DFT results

MgPd (100) (Pm-3m) on ScPO4 (110) (I41/amd) by r2SCAN+rVV10 → shortest distance across 2.05 Å, interface dipole -0.661 eV
CoGe (100) (C2/m) on CuAl (11-2) (C2/m) by r2SCAN+rVV10 → work of separation 3.04 J/m², shortest distance across 2.34 Å, contact potential 0.304 eV
Cr(110) on BaF2(111) (fluorite structure) by r2SCAN+rVV10 (remark: this method failed a lab check: a work of adhesion's change between two substrates) → work of separation 0.720 J/m², work of adhesion (at most twice the metal's surface energy) 0.717 J/m², contact angle 140 degrees
AlInN2 (100) (Pmc21) [wurtzite (11-20)]/CsBr (110) (Pm-3m) junction by r2SCAN+rVV10 with HSE06 band edges → valence offset (film less substrate) 1.24 eV, conduction offset (film less substrate) -1.81 eV
Ni (111) (Fm-3m)/CuAlS2 (101) (I-42d) Schottky contact by r2SCAN+rVV10 with HSE06 band edges (remark: this method failed a lab check: a barrier's change between two metals on one substrate) → electron barrier 1.70 eV, hole barrier 1.44 eV
Fd-3m LaRu2(100) on Cmcm Gd3NbO7(010) by r2SCAN+rVV10 → shortest distance across 2.33 Å, interface dipole -0.277 eV
bilayer V2AgS4 by r2SCAN+rVV10 → normal stiffness 83.5 GPa/nm, shear stiffness 11.2 GPa/nm, gap between the layers' outermost nuclei 3.01 Å
CeO2 (111) (Fm-3m) on Bi2O2Se (101) (I4/mmm) by r2SCAN+rVV10 → work of separation 0.410 J/m², shortest distance across 2.56 Å, interface dipole 0.0650 eV
Si2N2O (110) (Cmc21)/SrO2 (001) (I4/mmm) junction by r2SCAN+rVV10 with HSE06 band edges → valence offset (film less substrate) 0.676 eV, conduction offset (film less substrate) 2.62 eV
Al0.5Ga0.5N/In0.25Al0.625Ga0.125N on GaN(0001) by HSE06 with spin–orbit coupling (remark: this method failed a lab check: barrier for holes) → hole barrier from the first layer into the second -0.185 eV
Al (100) (Fm-3m)/ZrO2 (100) (Pca21) Schottky contact by r2SCAN+rVV10 with HSE06 band edges (remark: this method failed a lab check: a barrier's change between two metals on one substrate) → electron barrier 0.975 eV, hole barrier 4.53 eV; vs experiment: Al on ZrO2: Schottky barrier for electrons 1.6 eV (film, internal photoemission)
GaSb/Mg0.625Hg0.375Se heterojunction, strained to GaSb (110) by HSE06 with spin–orbit coupling → hole barrier from the first layer into the second 1.55 eV, computed first layer's gap 0.593 eV, computed second layer's gap 1.61 eV
Li (110) (Im-3m) on HfTe3 (001) (P21/m) by r2SCAN+rVV10 → work of separation 1.33 J/m², shortest distance across 2.74 Å, contact potential -1.84 eV
TiN (001)/HfSiO4 (100) interface by r2SCAN+rVV10 → spacing 2.09 Å
YPd3 (100) (Pm-3m) on BiCuS2 (001) (Pnma) by r2SCAN+rVV10 → shortest distance across 2.35 Å, interface dipole -1.13 eV
PdTe2 (0001) (P-3m1) on MgBe2N2 (10-11) (P-3m1) by r2SCAN+rVV10 → shortest distance across 2.89 Å, interface dipole 0.778 eV